When cubic metallic silver (Fm-3m) is calculated with PBE+D2, the average DOS within approximately ±0.2 eV of the Fermi level is 0.270 states/eV per atom and the mean Fermi speed is 14.04 10⁵ m/s. When L11 PtPd (R-3m) is calculated with PBE, the average DOS within approximately ±0.2 eV of the Fermi level is 1.954 states/eV per atom and the mean Fermi speed is 3.267 10⁵ m/s. We ran r²SCAN on orthorhombic Si4CGe3 (Amm2) and found that its average DOS within approximately ±0.2 eV of the Fermi level is 0.093 states/eV per atom. When rhombohedral Ti2CN (R-3m) is calculated with AM05, the average DOS within approximately ±0.2 eV of the Fermi level is 0.316 states/eV per atom and the mean Fermi speed is 6.201 10⁵ m/s. We ran PBE+D3(BJ) on In2BSb3 (Imm2) (-2.4% uniaxial strain along [001]) and found that its average DOS within approximately ±0.2 eV of the Fermi level is 0.084 states/eV per atom, its strain energy Es is 2.830 meV atom⁻¹ and its σ (uniaxial, tension positive) is -1.308 GPa. When B2 YZn (Pm-3m) is calculated with revPBE, the average DOS within approximately ±0.2 eV of the Fermi level is 1.108 states/eV per atom and the mean Fermi speed is 3.142 10⁵ m/s. We ran r²SCAN+D3(BJ) on TaWAs2Cl2 (P-6m2) and found that its average DOS within approximately ±0.2 eV of the Fermi level is 0.538 states/eV per atom. We ran LDA on Ag3Cu3Sn2 (Pmm2) (+2% biaxial strain in the (001) plane) and found that its average DOS within approximately ±0.2 eV of the Fermi level is 0.250 states/eV per atom and its half-trace of the in-plane stress tensor (compression negative) is 2.556 GPa. When cubic YPdZnAl (F-43m) is calculated with LDA+SOC, the average DOS within approximately ±0.2 eV of the Fermi level is 0.429 states/eV per atom and the mean Fermi speed is 5.904 10⁵ m/s. When MnPtNi2 (Cmmm) is calculated with PBEsol (remark: not the ground state), the average DOS within approximately ±0.2 eV of the Fermi level is 0.898 states/eV per atom, the mean Fermi speed is 3.163 10⁵ m/s, the spin polarization P close to the Fermi level is -4.39 %, the largest on-site spin moment is 3.473 μB, the Drude ħω_p (rms average over x, y and z) is 5.635 eV and the mean ρ0 × λ over crystal directions is 7.690 10⁻¹⁶ Ω m². When a sheet of ZrSnTe4 is calculated with PW91, the average DOS within approximately ±0.2 eV of the Fermi level is 0.327 states/eV per atom. When fcc copper is calculated with PBEsol, the average DOS within approximately ±0.2 eV of the Fermi level is 0.296 states/eV per atom, the mean Fermi speed is 10.99 10⁵ m/s, the Voigt–Reuss–Hill shear modulus is 58.81 GPa, the Young's modulus (Voigt–Reuss–Hill average) is 157.7 GPa, the stiffness matrix element C11 is 205.5 GPa and the stiffness matrix element C12 is 145.5 GPa. As measured, it has a shear modulus of 44 GPa (approximate), a Young's modulus of 117 GPa (hard temper), a C11 of 168.4 GPa (cubic, single crystal, 298 K) and a C12 of 121.4 GPa (cubic, single crystal, 298 K). We ran RPBE on a sheet of HfVS4 (+1% biaxial strain in its plane) and found that its average DOS within approximately ±0.2 eV of the Fermi level is 0.509 states/eV per atom, its spin polarization P close to the Fermi level is 96.97 %, its largest on-site spin moment is 1.271 μB, its strain energy Es is 1.907 meV atom⁻¹ and its mean in-plane 2D stress (positive = tensile) is 0.846 N/m. We ran LDA on hexagonal WMoN2Cl2 (P-6m2) and found that its average DOS within approximately ±0.2 eV of the Fermi level is 0.705 states/eV per atom. We ran PW91 on CuCd2ZnO4 (P3m1) and found that its average DOS within approximately ±0.2 eV of the Fermi level is 0.426 states/eV per atom, its spin polarization P close to the Fermi level is -42.55 % and its largest on-site spin moment is 0.297 μB. When IrCuAl6 (P-6m2) is calculated with RPBE, the average DOS within approximately ±0.2 eV of the Fermi level is 0.339 states/eV per atom.